Simulation summary

crystal; symmetry; system; method; remark; result
amorphous In-Zn oxide (In:Zn = 2:1); -; O atom (bonded to 3 In and 1 Zn at 2.01 to 2.30 Å), defect-free, quenched sample 4; LAK on r²SCAN geometries; "such values missed their lab check; a learned potential made the glass"; C_Q(¹⁷O) 2.99 MHz
non-crystalline HfO2 with 6.7 F atoms per square nanometre; -; ligand transfer F* + SiCl(CH3)3 → Cl* + SiF(CH3)3, which hands Cl to a top Hf atom (originally bonded to 5 F and 1 O), surface unit cell of 1.19 nm²; HSE06-D3(BJ)//r²SCAN+rVV10; "not checked against measurements; one patch of a glass that a learned potential made; the surface is metastable, as it has a lower form"; "E_ads before reaction (negative = bound) -0.98 eV; net reaction energy including product desorption, relative to the separated reactants -0.16 eV; energy of the adsorbed product state with respect to the separated reactants -0.84 eV; reaction energy of the product desorption step 0.68 eV"
Zn(C2H5)2 adsorbed on Mo(110) precovered with 3.6 C2H5 per nm²; -; 1.12 nm² cell; optB88-vdW//rev-vdW-DF2; "the same calculation in rev-vdW-DF2 missed its lab check on clean surfaces; the layer rearranges into a higher form than its reference, and a lower one may exist; an adsorbed state may be short-lived; it may split as it lands"; change in adsorption energy relative to the clean surface (positive = weaker binding) 0.22 eV
bromine-terminated silicon (100) in the 2×1 reconstruction (one Br at each end of every dimer); -; one impact of a neutral 25 eV Xe atom, incident along the surface normal, on a trajectory passing 0.93 Å from the Br atom 2.1 Å above the top and 0.70 Å from the Si atom at the top, substrate at 0 K, depth measured down from the topmost host atom, negative above it; r²SCAN molecular dynamics; one trajectory, not a mean; "shortest projectile–atom distance in the 1.3 fs snapshot 4.23 Å; shortest projectile–atom distance in the 11.6 fs snapshot 3.62 Å; shortest projectile–atom distance in the 22.3 fs snapshot 3.00 Å; shortest projectile–atom distance in the 33.3 fs snapshot 2.43 Å; shortest projectile–atom distance in the 45.7 fs snapshot 2.06 Å; shortest projectile–atom distance in the 48.7 fs snapshot 2.06 Å"
wurtzite GaN; P63mc; P on N's site next to interstitial Ga, in its lowest form at each charge; HSE; not checked against measurements; "relaxation volume in charge state +3 with the Fermi level at the valence band maximum 28.8 Å^3; relaxation volume in charge state +3 with the Fermi level at the conduction band minimum 47.1 Å^3; strain derivative of the defect formation energy, dE_f/dε, for biaxial tension in the (001) plane, q = +3, E_F at the VBM -605 meV/%; strain sensitivity of the defect formation energy under [100] uniaxial tensile stress, signed minimum over orientations (q = +3, Fermi level at VBM) -218 meV/%; strain coefficient of the formation energy (tension positive) for uniaxial loading along [100] with free lateral relaxation, most positive over orientations, charge +3, Fermi level at E_V -199 meV/%"
HfO2/SiO2 on (001) Si0.5Ge0.5 coherently strained to silicon; -; "interstitial H (charge +1; 8.1 Å into the Si0.5Ge0.5 from the Si0.5Ge0.5/SiO2 interface at the channel's lower face; nearest its centre are H at 0.0 Å, Si at 1.6 Å and Ge at 1.7 Å) in a stack"; PBEsol on HSE06 geometries; "atoms' shifts narrowly missed their lab check; one small model of the interface; the alloy is an ordered stand-in; includes a wider rearrangement of the stack; atoms move off their sites"; "defect-induced initial-state ΔE_B(Si 2p) for one atom at a distance of 1.6 Å from the defect center 0.65 eV; defect-induced initial-state ΔE_B(Ge 2p) for one atom at a distance of 1.7 Å from the defect center 0.88 eV; change in Si 2p binding energy on introducing the defect (initial-state model, 2-atom average at 3.0 Å from the defect centre) 0.24 eV; defect-induced initial-state ΔE_B(Ge 2p) for one atom at a distance of 3.1 Å from the defect center 0.32 eV; defect-induced chemical shift of the silicon 2p binding energy (initial state, one atom, lower-valued of 2 environments at 3.1 Å from the defect centre) 0.12 eV; defect-induced initial-state Si 2p binding-energy shift for one atom 3.1 Å from the defect center (higher-valued of 2 site types at that distance) 0.24 eV"
O dangling bond (backed by three Hf) with Cl in place of the O near the interface of amorphous HfO2 on monolayer MoS2; -; at a depth of 1.5 Å in amorphous HfO2 from interface 2; r²SCAN+rVV10; "one site in one model; not checked against measurements"; passivation reaction energy (negative if exothermic) exchanging atoms with Cl2 molecules and O2 molecules (Fermi level at mid-gap of monolayer MoS2) -0.07 eV
Au_6/SiO2(101) (α-cristobalite, 2.4 OSiMe3 nm⁻², 2.4 OH nm⁻²); -; most favorable adsorption geometry found, cluster unreacted with the surface; HSE06+D3(BJ)//r²SCAN+rVV10; "the same calculation in r2SCAN+rVV10 missed its lab check; may include a change of the surface itself; an atom lies within the surface; includes the cost of raising sunken adatoms to the surface"; energy per atom to break the cluster up completely into isolated adatoms on the surface 1.65 eV
zinc-blende InP; F-43m; In on P's site, charge +3, spin 1/2, about Cs symmetry, nucleus: In with 4 P at 2.54 to 2.58 Å, 6.51 Å from the atom with the most spin, mean of 2 alike; PBEsol on HSE06 geometries; "this charge is never the stable one; the isotropic part lacks core polarization"; "Fermi contact hyperfine parameter a of ¹¹⁵In 24.1 MHz; anisotropic ¹¹⁵In hyperfine interaction constant b (A∥ = a + 2b) 2.57 MHz"
bare MgO(100); -; ordered monolayer of the phosphonic acid C10H6F17O3P (R-PO(OH)2 → RPO3H* + H*, R = 1H,1H,2H,2H-perfluorodecyl, H* on a surface anion), 2.84 molecules per nm², 1 per cell; rev-vdW-DF2; "this kind of calculation missed its lab check; such changes were mostly too negative"; Φ_coated − Φ_uncoated (step in E_vac at zero band bending) 1.11 eV
amorphous In-Ga-Zn-O (In:Ga:Zn = 3:1:1); -; "H atom (of a hydroxyl; nearest O at 1.015 and 1.59 Å; its O has Ga at 1.93 Å (which has 4 O), Zn at 2.08 Å (5 O), In at 2.22 Å (6 O)) at interstitial H (charge -1; as a hydroxyl; nearest metals Ga at 2.4 Å, Zn at 2.5 Å, In at 2.6 Å, In at 2.8 Å and In at 2.9 Å)"; HSE06 on r²SCAN geometries; "such values missed their lab check, which had only other elements; a learned potential made the glass; it may ionize in a larger cell; metals trap two of the electrons, and in HSE06 such forms are almost never as stable as charge +1; includes a lasting rearrangement of the glass"; "nuclear quadrupole coupling constant C_Q of ²H 0.159 MHz; quadrupole asymmetry parameter η 0.07"
BN; F-43m; Mg on B's site next to a vacancy of N, in its lowest form at each charge; HSE; not checked against measurements; "formation enthalpy change ΔH_f of the defect (q = -1, E_F = E_VBM) at -1.5% hydrostatic volumetric strain 229 meV; formation enthalpy change ΔH_f of the defect (q = -1, E_F = E_VBM) at +1.5% hydrostatic volumetric strain -234 meV; ΔE_f at -2% biaxial strain in the (001) plane, lowest-energy defect orientation, q = -1, E_F = E_VBM 57 meV; ΔE_f at +2% biaxial strain in the (001) plane, lowest-energy defect orientation, q = -1, E_F = E_VBM -835 meV; strain-induced shift in formation energy for the lowest-energy defect orientation, uniaxial stress along [110], -1% strain, q = -1, E_F = E_VBM -31 meV; strain-induced shift in formation energy for the lowest-energy defect orientation, uniaxial stress along [110], +1% strain, q = -1, E_F = E_VBM -270 meV"
4H-silicon carbide; P6_3mc; Mg–vacancy complex (Mg_Si–V_C), most stable geometry for each charge state; HSE; not checked against measurements; "lowest principal value of the elastic dipole tensor for q = +1, E_F = E_VBM (positive = expansive) 2.0 eV; intermediate principal value of the elastic dipole tensor (positive = expansive) for charge state +1, Fermi level at the VBM 6.6 eV; maximum principal elastic dipole, charge +1, E_F − E_VBM = 0 (positive for expansion) 9.4 eV"
the reaction SiF(CH3)2* → Si(CH3)2* + F* on Pt(111); -; -; harmonic transition-state theory on optB88-vdW//rev-vdW-DF2; the same calculation in rev-vdW-DF2 missed its lab check on barriers; "lg(k_fwd/s⁻¹) at 200 °C -4.0; lg(k_fwd/s⁻¹) at 300 °C -1.1; lg(k_fwd/s⁻¹) at 400 °C 1.0; log10 of the reverse rate constant in s⁻¹ at 300 °C, per site at unit coverages 11.8"
β-Si3N4(0001) with 6.0 F and 6.0 NH per nm²; -; one impact of a neutral 50 eV Ar atom, incident along the normal, on a line that passes 0.15 Å from H 0.7 Å above the top and 0.52 Å from N 0.2 Å below the top, slab at 0 K, depths below the host's highest atom, negative above it; r²SCAN molecular dynamics; one trajectory, not a mean; "depth z of the projectile 0.8 fs into the simulation -3.64 Å; depth z of the projectile 5 fs into the simulation -2.99 Å; depth z of the projectile 9.2 fs into the simulation -2.34 Å; depth z of the projectile 13.5 fs into the simulation -1.70 Å; depth z of the projectile 16.7 fs into the simulation -1.27 Å; depth z of the projectile 18.3 fs into the simulation -1.09 Å"
ZnTe (zinc telluride); F-43m; Ga atom occupying a Zn lattice site, 1E20 defects/cc, defect charge +1, free-carrier scattering off; PBEsol (partly with r²SCAN force constants) + T-matrix and Boltzmann transport; "the same calculation in r2SCAN missed its lab check on dopants that give free carriers; the defect's scattering is probably a little low"; "κ_L at 200 K 33.3 W/mK; κ_L at 400 K 14.2 W/mK; κ_L at 600 K 8.26 W/mK"
Ge(100) (2×1) surface with two H per dimer, one on each dimer atom; -; reaction Ge-H* + AlCl3 → Ge-AlCl2* + HCl (ligand exchange on a hydrogen-ended surface), surface cell area 1.28 nm²; ωB97M-V//r²SCAN+rVV10; "not checked against measurements; a higher saddle may lie on the way; other bonds change too"; "activation barrier relative to the adsorbed state 1.69 eV; E_TS relative to separated reactants 0.78 eV; reverse activation barrier measured from the adsorbed final state 0.49 eV; overall energy barrier including desorption (largest rise from any state to a later one) 1.69 eV"
baddeleyite (zirconium dioxide); -; Mg–Sc complex (Mg_Zr–Sc_Zr), charge state -1; r²SCAN; such values missed their lab check, which had only other elements; "initial-state ΔBE(Zr 3d) vs. defect-free crystal (single atom at r = 4.4 Å from defect center) -0.26 eV; initial-state ΔBE(Zr 3d) vs. defect-free crystal (single atom at r = 4.6 Å from defect center) -0.18 eV"
gaseous GeHMeCl2; -; name: dichloro(methyl)germane; binary-encounter-Bethe (BEB) theory on Hartree-Fock orbitals with an ωB97M-V threshold; this method missed its lab check; maximum of the total ionization cross section σ_ion(E) for electron collisions 12.3 Å²
reaction Co(acac)3* → Co(CH3C(O)CHC(CH2)O)(acac)2* + H* on Co/Si-terminated CoSi(100) precovered with 1.9 N(CH3)2 per nm²; -; 1.56 nm² cell, acac: acetylacetonate; rev-vdW-DF2; -; "stretched C-H bond length in the TS geometry (bond breaking) 1.70 Å; imaginary frequency of the transition state (magnitude, rigid slab) 667 cm^-1; Bader charge on the adsorbate in the transition state (net) -1.59 e; ZPVE correction to the forward barrier height -0.16 eV"
scission of the boron–oxygen bond of BF2-OSi(OH)3, a cluster model of borosilicate glass, by HF plus H3PO4 in water; -; 3 additional explicit water molecules, 1 M preassociated etchant, associative pathway; PBE0-D3(BJ)/SMD//B3LYP-D4; this method missed its lab check; "ΔG(separated reactants → reactant complex) at 25 °C 11.7 kJ/mol; ΔG of the first intermediate (adduct) vs. separated reactants at 25 °C -46.3 kJ/mol; relative Gibbs energy of the adduct INT2 (25 °C, separated reactants as zero) -26.9 kJ/mol; product-complex free energy at 25 °C, referenced to the free reactants -36.3 kJ/mol"
sapphire (aluminum oxide); -; N–Zn complex (N_O–Zn_Al), charge -1, spin 1/2, about C1 symmetry, nucleus: Al with 5 O at 1.89 to 1.95 Å and 1 N at 1.94 Å, 1.94 Å from the atom with the most spin; PBEsol on HSE06 geometries; -; "²⁷Al quadrupolar coupling constant -5.70 MHz; spin density integrated over the atom's Voronoi cell -0.001 electrons"
antipolar orthorhombic (Pbca) ZrO2 with uncompensated vacancies on 3.12% of the O sites; -; clamped to the polar phase's (001) plane at +2% biaxial strain, in its own lowest orientation, Zr32O62 cell; r²SCAN+rVV10; not checked against measurements; "shortest pseudocubic lattice parameter 4.944 Å; length of the middle pseudocubic axis 5.164 Å; longest pseudocubic lattice parameter 5.374 Å"
ordered Ga0.125Al0.875N; Cm; Gd atom occupying a Ga lattice site, ordered alloy; r²SCAN; -; "distance between Gd and its nearest neighbor N in the +1 charge state 2.16 Å; displacement of Gd from the lattice site in charge state +1 0.17 Å; distance between Gd and its nearest neighbor N in the 0 charge state 2.19 Å; displacement of Gd from the lattice site in charge state 0 0.04 Å"
reaction Rh(acac)(cod)* → Rh(CH3C(O)CHC(CH2)O)(cod)* + H* on Rh(111) precovered with 15.9 Zn per nm²; -; 1.57 nm² cell, acac: acetylacetonate, cod: 1,5-cyclooctadiene; harmonic transition-state theory on r²SCAN+rVV10//rev-vdW-DF2; "the same calculation in rev-vdW-DF2 missed its lab check on clean surfaces' barriers; the slab's lower magnetic state isn't used; may be too fast, as any rise to the separated fragments isn't counted"; "lg(k_fwd/s⁻¹) at 200 °C 1.6; lg(k_fwd/s⁻¹) at 300 °C 3.4; lg(k_fwd/s⁻¹) at 400 °C 4.7; log10 of the probability of reaction per surface impingement from the gas at 300 °C -5.9"
molybdenum cluster (n = 6) on a bare alpha-phase MoO3(010) substrate; -; most favorable adsorption geometry found, cluster unreacted with the surface; GGA-PBEsol; "the same calculation in r2SCAN+rVV10 missed its lab check; an atom lies within the surface; a larger cell may hold a lower, longer shape"; "energy per atom to break the cluster up completely into isolated adatoms on the surface 0.24 eV; E_detach (one atom to an isolated adatom) -0.26 eV; energy per atom relative to the bulk metal 1.03 eV; per-atom atomisation energy of the adsorbed cluster into gas-phase atoms, leaving the clean slab 6.09 eV; E_frag (3 + 3 atoms, fragments adsorbed) -1.38 eV"
amorphous InGaZnO4 (cooled at 3 K/ps); -; "Zn atom (bonded to 4 O; 2.48 Å from the defect) at an O vacancy holding two H (charge +2; as one H on metal and a hydroxyl; the missing O was bonded to 2 In and 2 Zn; nearest metals In at 2.1 Å, In at 2.1 Å, Zn at 2.2 Å, Zn at 2.5 Å and Ga at 3.4 Å)"; LAK on r²SCAN geometries; "such values missed their lab check; a learned potential made the glass"; ⁶⁷Zn quadrupolar coupling constant C_Q 13.4 MHz
TiAl3; I4/mmm; P migration by the interstitial mechanism, on the way P takes a site of Al and pushes that atom out, in the fastest direction, along [001]; PBEsol + harmonic transition-state theory on rescaled r²SCAN geometries and vibrations; "not checked against measurements; most of the impurity would be trapped at vacancies, so a measured diffusivity would be lower"; "log₁₀[D(100 °C)/(m² s⁻¹)] -22.9; log₁₀[D(400 °C)/(m² s⁻¹)] -15.2; log₁₀[D(800 °C)/(m² s⁻¹)] -11.6; diffusion E_a (local Arrhenius slope, 400 °C) 1.28 eV; common logarithm of the diffusion frequency factor D₀ in m²/s at 400 °C -5.5"
In-Zn-O in the amorphous phase (In:Zn at. ratio 1:3); -; "O atom (bonded to 1 In and 3 Zn; 2.78 Å from the defect) at an O vacancy (charge 0; the missing O was bonded to 2 In and 1 Zn; nearest metals In at 2.0 Å, In at 2.1 Å, Zn at 2.6 Å, Zn at 2.8 Å and Zn at 3.4 Å)"; HSE06 on r²SCAN geometries; "such values missed their lab check; a learned potential made the glass; it may ionize in a larger cell"; C_Q(¹⁷O) -2.40 MHz
YAG (yttrium aluminum garnet); Ia-3d; interstitial Cr atom; r²SCAN; -; "Bader charge on Cr for defect charge state q = +5 2.09 e; Bader charge on Cr for defect charge state q = +4 1.99 e; Bader charge on Cr for defect charge state q = +3 1.74 e; Bader charge on Cr for defect charge state q = +2 1.36 e; Bader charge on Cr for defect charge state q = +1 0.84 e"
In-Ga-O in the amorphous phase (In:Ga at. ratio 1:5); -; "Ga atom (bonded to 4 O; 3.05 Å from the defect) at an O vacancy (charge +2; the missing O was bonded to 1 In and 2 Ga; nearest metals Ga at 2.1 Å, In at 2.3 Å, Ga at 3.1 Å, Ga at 3.5 Å and In at 3.6 Å)"; HSE06 on r²SCAN geometries; "such values missed their lab check; a learned potential made the glass"; quadrupole interaction constant C_Q of the ⁷¹Ga nucleus -33.1 MHz
5-atom niobium nucleus on the surface of monolayer WS2; -; most favorable adsorption geometry found, cluster unreacted with the surface; r²SCAN+rVV10; this method missed its lab check; "energy per atom relative to the bulk metal 2.53 eV; per-atom atomisation energy of the adsorbed cluster into gas-phase atoms, leaving the clean slab 4.23 eV; E_frag (3 + 2 atoms, fragments adsorbed) 3.73 eV"